bare Mo(110), surface Mo atom (bonded to 10 Mo, and to Cl of the adsorbate; level with the adsorbate-free surface's top heavy atom; one of 10 alike) beside reacted WCl6 (split into Cl2W (on Mo) and 4 × Cl (on Mo)), coverage 0.89 per nm²
functional: r2SCAN on r2SCAN+rVV10 geometries
remark: other products may be lower
Bader effective charge of molybdenum in the ground state: 0.20 e
Q<sub>Bader</sub> of Mo (final state, incl. core-hole charge): -0.24 e
range of initial-state Mo 3d5/2 core-level shifts among like atoms (max − min): 0.15 eV